Hf2CrSi2 (space group P4/mbm), (100) surface, 12.8 Å film
functional: GGA-PBEsol
surface energy: 2.6 J/m2

La6SbBi5 (space group C2/m), (010) surface, 6.9 Å film
functional: r²SCAN
surface energy: 1.0 J/m2

SrAg3Ga (space group I4mm), (100) surface, 4.7 Å film
functional: HISS
remark: doubtful: it includes the strain energy of another functional's geometry
surface energy: 0.7 J/m2

trigonal La6Co2Ni (space group P-31m, no. 162), (11-20) face, 10.3 Å thin film
functional: r²SCAN
remark: doubtful: it includes the strain energy of another functional's geometry
surface energy: 0.8 J/m2

monoclinic ScAgF4 (space group P21/c, no. 14), (1 1 0) face, 9.7 Å thin film
functional: HISS
remark: doubtful: it includes the strain energy of another functional's geometry
surface energy: 0.5 J/m2

pyrite-type lithium superoxide, (0 0 1) face, 9.6 Å thin film
functional: GGA-PBEsol
surface energy: -0.1 J/m2

orthorhombic HfZrAs2S2 (space group Imm2, no. 44), (1 0 0) face, 3.6 Å thin film
functional: HISS
remark: doubtful: it includes the strain energy of another functional's geometry
surface energy: 1.1 J/m2

tetragonal LaRuNAs (space group P4/nmm, no. 129), (1 0 0) face, 6.1 Å thin film
functional: r²SCAN
surface energy: 1.5 J/m2